## bare Ru(0001), reaction [C2H5S]* + Ru(EtCp)2 → EtCp* + [C2H5S]Ru(EtCp) (Ru(EtCp)2 = bis(ethylcyclopentadienyl)ruthenium) at a full inhibitor layer of ethanethiol (bound by EtSH → C2H5S* + ½ H2; 6.3 per nm²), less one molecule per cell,, 1.57 nm² cell, gas at 10 Pa
transition-state theory on rev-vdW-DF2//r2SCAN+rVV10 results
remark: not checked against measurements; from a constrained structure, not a true saddle; with estimated vibrations
log10 of the rate constant from the adsorbed state in s⁻¹ at 250 °C: -36.1

## gas-phase formation of a rearranged SiH₃O⁺ ion via e⁻ + GeCl₃(OSiH₃) → GeCl₃ + SiH₃O⁺ + 2e⁻
B2GP-PLYP-D3(BJ)//ωB97X-D3(BJ) results
remark: not checked against measurements
0 K thermochemical threshold energy: 10.55 eV

## neutral Mg atom interacting with a neutral Au atom in vacuum, lowest electronic state found, classical scattering by the repulsive part of the potential, Au striking Mg at rest, by laboratory energy
scalar-relativistic r2SCAN results
remark: not checked against measurements
nuclear stopping cross section per target atom at a projectile energy of 910 eV: 700 eV Å²
nuclear stopping cross section per target atom at a projectile energy of 2731 eV: 1270 eV Å²
nuclear stopping cross section per target atom at a projectile energy of 9104 eV: 2190 eV Å²
nuclear stopping cross section per target atom at a projectile energy of 27312 eV: 3290 eV Å²

## TiN(111), with a full layer of O in the places of the next N, after adsorbing 19.4 Cl per nm², 0.93 nm² cell
r2SCAN+rVV10 results
remark: a rebuilt layer, which a real surface needn't reach; from a provisional projection
initial mean ICOHP of the Ti–O back bonds that survive modification, for surface Ti that ends up lifted and bonded to 3 added Cl: -4.22 eV
ICOHP on the modified surface averaged over the intact backbonds to O neighbors of a raised surface Ti bearing 3 added Cl: -5.16 eV

## H interstitial inside the layer of free-standing monolayer 1T-ZrS₂
rev-vdW-DF2 results
remark: the same atoms are lower as another defect; such values missed their lab check
(−1/+1) charge transition level above the VBM: 0.70 eV
(−1/+1) charge transition level below the CBM: 0.44 eV
defect level ε(+1/-1) with respect to the vacuum level: -5.89 eV

## gaseous FeF(CO)3, name: tricarbonylfluoroiron
ωB97M-V//ωB97X-D3(BJ) results
remark: not checked against measurements; a ground state's spin is unsure; spin-contaminated
vertical electron affinity (VEA): 1.52 eV
AEA: 2.06 eV

## Al1 C1 Ti2 in P6₃/mmc, Mo_Ti
optB86b-vdW on r2SCAN geometries results
remark: not checked against measurements
E_sol(Mo), μ_Mo = E_bulk(Mo), μ_Ti = E_bulk(Ti): 0.62 eV

## gaseous Si(allyl)H2, name: (allyl)dihydridosilicon
ωB97M-V//ωB97X-D3(BJ) results
remark: not checked against measurements
adiabatic ionization energy: 6.37 eV

## F-for-O substitution in amorphous In-Zn oxide with 5 In to every 1 Zn, mean over 3 sites with 2 In + 1 Zn around the defect's anion, Fermi level at the conduction band minimum, against ½F2 and ½O2
HSE06 results
remark: a learned potential made the glass; not checked against measurements; some sites trap no further electrons
ΔEf (charge +1): -1.86 eV

## clean (001) face of TiSi₂ in the C54 structure, surface Ti atom (bonded to 7 Si, and to N of the adsorbate; level with the adsorbate-free surface's top heavy atom) beside intact adsorbed aniline, coverage 0.64 per nm²
r2SCAN ΔSCF on r2SCAN+rVV10 geometries results
remark: its lab check passed, but had no case like this; the thin slab distorts; the surface is metastable, as it has a lower form; its calibration, in a metal, may not carry over; a bond of the surface opens
BE(Ti 2p3/2) relative to the Fermi edge with single-line experimental calibration: 453.92 eV

## H-covered Si(001)-2×1, with its top two layers of Ge, reaction H* + H* → H2(g) (recombinative desorption) at neighbouring atoms of two dimers in one row (Ge-H and Ge-H), 2.36 nm² cell
r2SCAN+rVV10 results
TS distance between the two H atoms that become bonded: 0.78 Å
TS bond length of the shorter of the two Ge–H bonds that are cleaved: 2.41 Å
TS bond length of the longer of the two Ge–H bonds that are cleaved: 2.42 Å
lower bound on the TS imaginary frequency: 161 cm⁻¹

## wet-etch step in which aqueous F⁻ breaks the Ge-Si bond of the SiGe cluster model GeH(GeH₃)(SiH₃)-SiH₃, 3 further explicit waters, etchant at 1 mol/L, direct path with no adduct
ωB97M-V/SMD//B3LYP-D4 results
remark: this method missed its lab check; the change with temperature is unreliable; ωB97M-V's barriers for Ge and SiGe are far above those from measured etch rates
ΔG‡ at 80 °C (maximum rise in G from the reactants or any prior minimum): 186.2 kJ mol⁻¹
common logarithm of the transition-state theory (TST) rate per bond per second in 1 molar etchant at 80 °C: -14.7

## ordered Hf₀.₅Zr₀.₅O₂ in Cmmm, In_Zr
r2SCAN with HSE06 band edges + a polaron self-interaction correction results
remark: such peaks were too low in GaN; this method missed its lab check on levels
luminescence peak if a centre of charge 0 captures an electron radiatively: 3.40 eV

## substitutional C on the Si site with added H near the SiO₂/4H-SiC{0001} interface, 5.8 Å into the 4H-SiC from interface 1, the Si face, (0001), of 4H-SiC against SiO2
TASK results
remark: one site in one model; the passivant doesn't stay bonded at the defect; the same calculation in HSE06 missed its lab check
thermodynamic charge-state transition energy (+1/0) measured from the valence band top of 4H-SiC: 1.28 eV
thermodynamic charge-state transition energy (0/-1) measured from the valence band top of 4H-SiC: 2.53 eV

## amorphous InGaZnO4 of low density (5.53 g/cm³), Zn atom (with a share of the trapped electrons; neighbours O at 1.93 and 1.97 Å; nearest metal Ga at 2.34 Å; 1.66 Å from the defect) at an O vacancy (charge 0; the missing O was bonded to 2 Ga and 3 Zn; nearest metals Zn at 1.7 Å, Ga at 1.7 Å, Ga at 2.3 Å, Zn at 2.4 Å and Zn at 2.5 Å)
r²SCAN results
remark: such values missed their lab check; a learned potential made the glass
QCC C_Q for Zn-67: 47.6 MHz
η (EFG): 0.65

## otherwise clean Ge(001)-2×1 with its in-plane lattice constant strained by +1.5%, reaction SiH2* → SiH* + H* (decomposition of an adsorbed fragment; the group's H moves to a surface Ge atom that is bonded to its site) bridging neighbouring atoms of two dimers in one row (Ge and Ge), 2.64 nm² cell
r2SCAN+rVV10 results
R(H-Ge) in the transition-state geometry, new bond: 1.65 Å
transition-state interatomic distance of the Si–H bond broken in the reaction: 2.13 Å
lower bound on the TS imaginary frequency: 530 cm⁻¹

## gas-phase ion-pair formation e⁻ + SeCl(NHMe) → SeCl⁻ + NHMe⁺ (rearranged) + e⁻
ωB97M-V//ωB97X-D3(BJ) results
remark: not checked against measurements
0 K thermochemical threshold energy: 6.01 eV

## the reaction CH2CHCHCO* → CH2CHCH* + CO* on Ir(211)
harmonic transition-state theory on rev-vdW-DF2 results
remark: this method missed its lab check on barriers; the saddle is mainly another motion than the bond's breaking
log10 of the rate constant of the forward reaction in s⁻¹ at 200 °C: 9.5
log10 of the rate constant of the forward reaction in s⁻¹ at 300 °C: 10.0
log10 of the rate constant of the forward reaction in s⁻¹ at 400 °C: 10.3
log10 of the reverse reaction rate per site in s⁻¹ at unit coverages and 300 °C: -0.2
log₁₀ of the surface reaction probability per collision from the gas phase at 300 °C: 0.0

## gas-phase dissociation 4-ClC6H4NH2⁺ → C6H6N (SMILES Nc1cc[c]cc1) + Cl⁺, parent molecule: 4-chloroaniline
ωB97M-V//ωB97X-D3(BJ) results
remark: not checked against measurements
dissociation energy D_0: 9.66 eV

## amorphous ZrO₂ film with TiN(001) top and bottom electrodes, model's only Zr atom bonded to seven O and one N in the amorphous ZrO2 in a stack
PBEsol on r2SCAN geometries results
remark: atoms' shifts narrowly missed their lab check; one small model of the interface; the stack has a lower, rebuilt form; the shift's zero is unsure by a few tenths of an eV
initial-state Zr 3d binding-energy shift (relative to the mean line 3 to 5.5 Å from the metal in the amorphous ZrO2): 0.49 eV

## gas-phase dissociative ionization e⁻ + Et2S2 → CH3CH2SS⁺ + C2H5 + 2 e⁻, parent molecule: diethyl disulfide
PBE0-D3(BJ)//ωB97X-D3(BJ) results
remark: not checked against measurements
0 K thermochemical threshold energy: 10.89 eV

## F₂/monolayer MoS₂, freestanding, coverage 0.72 per nm², intact
RPBE-D3//r2SCAN+rVV10 results
remark: not checked against measurements; at best metastable, as a reacted form is lower in r2SCAN+rVV10
ΔE_ads (negative means binding): -0.07 eV

## C₂H₅ adlayer on the Al/Rh-terminated RhAl(110) surface, 1.01 nm² cell
r2SCAN+rVV10//rev-vdW-DF2 results
remark: not checked against measurements; at best metastable in rev-vdW-DF2; a forced packing, past saturation
mean energy of formation per adsorbate from CH₄(g) and H₂(g) at 11.9 per nm²: 3.16 eV

## Si2N2O in Cmc21, vacancy of Si, net spin 0 μB at charge -2 and 1 μB at charge -3, in a metastable form at charge -3
HSE06 results
remark: a lower electronic state was found; the carrier changes its orbital on the way; one vibration describes it poorly; from an extrapolated curve; such barriers missed their lab check, and real ones can be far lower
classical electron trapping barrier from configuration-coordinate potential energy curves, defect charge -2 before capture: 0.12 eV

## a free-standing (111) film of 8 cation layers cut from polar orthorhombic (Pca21) HfO2, polar axis c, with 4 H2O taken up on each face and 1 × (H⁺ taken off on the positive face and H⁺ added on the negative face) per 45 Å² cell
one-shot HSE06 on r2SCAN+rVV10 orbitals and geometries results
remark: not checked against measurements; the lowest empty level may be a vacuum state; some molecules are loosely bound and turn easily; sensitive to the arrangement of H; the k-mesh can miss a band edge
EA (positive polar face): 1.74 eV
P− surface electron affinity: 0.55 eV
computed energy band gap (counting any surface states): 5.20 eV

## an isolated pair of neutral Mo and I atoms, lowest electronic state found, classical scattering by the repulsive part of the potential, by centre-of-mass energy
scalar-relativistic MP2 results
remark: not checked against measurements
transport cross section at 100 eV: 5.64 Å²
transport cross section at 300 eV: 3.55 Å²
transport cross section at 1000 eV: 1.94 Å²
transport cross section at 3000 eV: 1.05 Å²

## In-Ga-Zn oxide (amorphous, 1:1:4 metal atomic ratio), Zn atom (bonded to 4 O; 1.89 Å from the defect) at an O vacancy holding one H (charge -1; as H on metal; the missing O was bonded to 4 Zn; nearest metals Zn at 1.9 Å, Zn at 2.1 Å, Zn at 2.1 Å, Zn at 2.8 Å and Zn at 3.0 Å)
r²SCAN results
remark: such values missed their lab check; a learned potential made the glass; it may ionize in a larger cell; metals trap two of the electrons, and in HSE06 such forms are almost never as stable as charge +1
QCC C_Q for Zn-67: 36.0 MHz
η (EFG): 0.43

## amorphous ternary oxide containing gallium and zinc in a mole ratio of 1 to 2, O atom (bonded to 4 Zn; 3.41 Å from the defect) at an O vacancy (charge 0; the missing O was bonded to 1 Ga and 3 Zn; nearest metals Zn at 1.5 Å, Ga at 1.7 Å, Zn at 2.0 Å, Zn at 3.1 Å and Zn at 3.2 Å)
HSE06 on r2SCAN geometries results
remark: such values missed their lab check; a learned potential made the glass
¹⁷O quadrupole coupling C_Q (eQV_zz/h): 2.96 MHz

## α-cristobalite SiO2(101) with 4.9 single silanols per nm², band of the symmetric C-H stretch of CH3 bonded to O (2 modes per cell) at the reacting site after the step O-H* + Si(nPr)(OMe)3 → O-Si(nPr)(OMe)2* + MeOH, 1.6 nm² cell
PBEsol results
remark: such values missed their lab check in r2SCAN+rVV10; the product may have lower forms
intensity-weighted band center in the harmonic approximation: 2939 cm⁻¹

## clean Si(111)-2×2 adatom surface, reaction GaCl3(g) → GaCl2* + Cl* (dissociative adsorption; GaCl2 goes to the Si rest atom and Cl to the Si adatom) at an adatom and the nearest rest atom (bare Si and bare Si), 1.54 nm² cell
HSE06-D3(BJ)//r2SCAN+rVV10 results
remark: not checked against measurements
ΔE_ads before reaction (negative if bound): -2.37 eV
E_rxn (product vs. separated reactants): -2.82 eV

## CCN adsorbed on Rh(211)
optB88-vdW//rev-vdW-DF2 results
remark: the same calculation in rev-vdW-DF2 missed its lab check
E_form (ref. CH₄(g), NH₃(g), H₂(g)): 3.27 eV

## wurtzite BeO in P6₃mc, As_O
DD-RSH-CAM results
remark: this method missed its lab check on levels
ZPL (h⁺ capture at q = -1): 6.04 eV
lattice reorganization energy λ (h⁺ capture, initial q = -1): 1.20 eV
mean phonon energy ħω for hole capture at q = -1: 113 meV
Huang–Rhys factor (lower bound) for hole capture in the -1 charge state: 10.6
classical barrier ΔEb for non-radiative hole capture in the -1 charge state: 4.89 eV
vertical emission energy for radiative hole capture by the -1 state: 4.84 eV